{"compound": "PaZrBr5", "space_group": "P21/m", "method": "r²SCAN+rVV10", "Pa spin moment magnitude (with SOC) [Bohr magnetons]": 1.31, "total spin moment M_spin with spin–orbit coupling (SOC) [μB per formula unit]": 1.85}
{"compound": "CoCr3Ti2", "space_group": "R-3m, rhombohedral", "method": "r2SCAN meta-GGA", "volume per atom [Å3/atom]": 13.3}
{"compound": "F16H4Sb2Zn", "space_group": "P-1, triclinic", "method": "r²SCAN+rVV10", "unsigned quadrupole coupling constant (QCC) of Sb [MHz]": 150, "highest nuclear quadrupole resonance frequency of antimony [MHz]": 42.6}
{"compound": "Cl6PbRbTi", "space_group": "P1, triclinic", "method": "r²SCAN+U+rVV10", "ΔHf [eV atom⁻¹]": -1.82}
{"compound": "BaCm(CO3)2F", "space_group": "R-3m, rhombohedral", "method": "r2SCAN meta-GGA", "electron effective mass for density of states calculations [m_0]": 20, "conduction-band effective DOS at 300 K [cm⁻³]": 2.3e+21, "E(next same-spin CB) − E(lowest CB) [eV]": 0.00, "effective hole mass [m_0]": 2.6, "density-of-states mass md* for holes [m_0]": 3.2, "effective valence band density of states (300 K) [cm⁻³]": 1.4e+20}
{"compound": "C12H18Cl2N2O2", "space_group": "P-1, triclinic", "method": "r²SCAN+rVV10", "shear modulus μ [GPa]": 6.0, "tensile modulus [GPa]": 15.7, "Poisson's ratio ν": 0.32, "mass per unit volume [g/cc]": 1.45, "inverse volume compressibility [GPa]": 13.6, "A^U": 3.4}
{"compound": "Br3INa", "space_group": "P-1, triclinic", "method": "r²SCAN+rVV10", "EFG Vzz (Na) [×10²¹ V/m²]": -0.65, "EFG asymmetry (Na)": 0.44, "unsigned quadrupole coupling constant (QCC) of Na [MHz]": 1.63, "highest nuclear quadrupole resonance frequency of sodium [MHz]": 0.842, "EFG Vzz (I) [×10²¹ V/m²]": 152, "EFG asymmetry (I)": 0.30}
{"compound": "NiSn2Sr2", "space_group": "C2/m, monoclinic", "method": "r2SCAN meta-GGA", "Ni 3d orbital occupancy per atom": 9.0, "barycentre of the filled part of the Ni 3d band referenced to the Fermi energy [eV]": -1.47, "Sn 5s orbital occupancy per atom": 1.6, "barycentre of the filled part of the Sn 5s band referenced to the Fermi energy [eV]": -7.15, "Sn 5p orbital occupancy per atom": 3.5, "barycentre of the filled part of the Sn 5p band referenced to the Fermi energy [eV]": -1.89}